formula, case, theory, remark, result
aqueous equilibrium [TeO(OH)5]⁻ + C6H8O7 ⇌ [Te(C6H5O7)(OH)4]⁻ + 2 H2O, "ligand, in any protonation state: citrate", PBE0-D3(BJ)/SMD//B3LYP-D4 with no outer waters, "not checked against measurements, and ωB97M-V/SMD's mean absolute error on binding constants is 8.1 log units", log Keq at 25 °C 8.4
conversion of [WO(OH)₃(H₂O)₂] to [WOF(OH)₂(H₂O)₂] in water with uptake of HF and release of H₂O, -, r2SCAN-D4/SMD//B3LYP-D4 with 12 explicit outer waters, "not checked against measurements, and ωB97M-V/SMD's mean absolute error on binding constants is 1.8 log units", log Keq at 25 °C 3.4
aqueous equilibrium [TaO(OH)4(H2O)]⁻ + C2H2O4 ⇌ [Ta(C2O4)(OH)4]⁻ + 2 H2O, "ligand, in any protonation state: oxalate", r2SCAN-D4/SMD//B3LYP-D4 with no outer waters, "not checked against measurements, and ωB97M-V/SMD's mean absolute error on binding constants is 8.1 log units", log Keq at 25 °C 18.6
the aqueous equilibrium [TiO(OH)4]²⁻ + H4SiO4 ⇌ [Ti(H3SiO4)(OH)5]²⁻, "ligand, in any protonation state: silicate", ωB97M-V/SMD//B3LYP-D4 with 12 explicit outer waters plus a DLPNO-CCSD(T) correction found without them, "not checked against measurements, and ωB97M-V/SMD's mean absolute error on binding constants is 1.8 log units", log Keq at 25 °C 0.9
reaction [VO₂Cl(H₂O)₃] + Cl⁻ + H⁺ ⇌ [VOCl₂(OH)(H₂O)₂] + H₂O in aqueous solution, -, r2SCAN-D4/SMD//B3LYP-D4 with no outer waters and a literature proton hydration energy, "not checked against measurements, and ωB97M-V/SMD's mean absolute error on binding constants is 8.1 log units", log Keq at 25 °C 5.5
conversion of [Ta(C₆H₄O₂)(OH)₃(H₂O)] to [Ta(C₆H₄O₂)₂(OH)(H₂O)₂] in water with uptake of C₆H₆O₂ and release of H₂O, "ligand, in any protonation state: catecholate", r2SCAN-D4/SMD//B3LYP-D4 with 12 explicit outer waters, "not checked against measurements, and ωB97M-V/SMD's mean absolute error on binding constants is 1.8 log units", log Keq at 25 °C 2.2
reaction [WO₂(OH)₂(H₂O)₂] + C₉H₇NO ⇌ [WO₂(C₉H₆NO)(OH)(H₂O)] + 2 H₂O in aqueous solution, "ligand, in any protonation state: 8-hydroxyquinolinate", r2SCAN-D4/SMD//B3LYP-D4 with 12 explicit outer waters, "not checked against measurements, and ωB97M-V/SMD's mean absolute error on binding constants is 1.8 log units", log Keq at 25 °C 8.3
the aqueous equilibrium [Zr(OH)4(H2O)2] + HSO3⁻ + H⁺ ⇌ [Zr(SO3)(OH)2(H2O)4], "ligand, in any protonation state: sulfite", PBE0-D3(BJ)/SMD//B3LYP-D4 with 12 explicit outer waters, "not checked against measurements, and ωB97M-V/SMD's mean absolute error on binding constants is 1.8 log units", log Keq at 25 °C 7.1
the aqueous equilibrium [WO3(OH)]⁻ + H4SiO4 ⇌ [WO3(H3SiO4)]⁻ + H2O, "ligand, in any protonation state: silicate", ωB97M-V/SMD//B3LYP-D4 with 12 explicit outer waters, "not checked against measurements, and ωB97M-V/SMD's mean absolute error on binding constants is 1.8 log units", "log Keq at 25 °C 2.2; standard free energy of reaction (ΔG°_r, 25 °C) -12.3 kJ mol⁻¹"
equilibrium in water between reactants [MoO₂(HPO₄)(OH)(H₂O)₂]⁻ + H₃PO₄ and products [MoO₂(H₂PO₄)₂(OH)(H₂O)]⁻ + H₂O, "ligand, in any protonation state: phosphate", LC-ωPBE-D3(BJ)/SMD//B3LYP-D4 with no outer waters, "not checked against measurements, and ωB97M-V/SMD's mean absolute error on binding constants is 8.1 log units", log Keq at 25 °C 6.5
[SiF₄(OH)₂]2- + HF = [SiF₅(OH)]2- + H₂O (aqueous), -, r2SCAN-D4/SMD//B3LYP-D4 with no outer waters, "not checked against measurements, and ωB97M-V/SMD's mean absolute error on binding constants is 8.1 log units", log Keq at 25 °C 12.2
the aqueous equilibrium [CrO3F]⁻ + HF ⇌ [CrO2F2(OH)]⁻, -, PBE0-D3(BJ)/SMD//B3LYP-D4 with 12 explicit outer waters, "not checked against measurements, and ωB97M-V/SMD's mean absolute error on binding constants is 1.8 log units", log Keq at 25 °C -14.3
the aqueous equilibrium [Ge(OH)5]⁻ + H2O2 ⇌ [Ge(HO2)(OH)4]⁻ + H2O, "ligand, in any protonation state: peroxide", PBE0-D3(BJ)/SMD//B3LYP-D4 with no outer waters, "not checked against measurements, and ωB97M-V/SMD's mean absolute error on binding constants is 8.1 log units", log Keq at 25 °C 1.6
the aqueous equilibrium [Ti(OH)4(H2O)2] + C6H6O3 ⇌ [Ti(C6H5O3)(OH)3(H2O)] + 2 H2O, "ligand, in any protonation state: maltolate", r2SCAN-D4/SMD//B3LYP-D4 with 12 explicit outer waters, "not checked against measurements, and ωB97M-V/SMD's mean absolute error on binding constants is 1.8 log units", log Keq at 25 °C 12.6
the aqueous equilibrium [MoO2(OH)2(H2O)] + C2H4O3 ⇌ [MoO2(C2H3O3)(OH)(H2O)] + H2O, "ligand, in any protonation state: glycolate", LC-ωPBE-D3(BJ)/SMD//B3LYP-D4 with no outer waters, "not checked against measurements, and ωB97M-V/SMD's mean absolute error on binding constants is 8.1 log units", log Keq at 25 °C 2.0
[Zr(OH)₂(H₂O)₆]²⁺ + C₆H₈O₇ = [Zr(C₆H₆O₇)(H₂O)₅]²⁺ + 3 H₂O (aqueous), "ligand, in any protonation state: citrate", LC-ωPBE-D3(BJ)/SMD//B3LYP-D4 with no outer waters, "not checked against measurements, and ωB97M-V/SMD's mean absolute error on binding constants is 8.1 log units", log Keq at 25 °C 13.2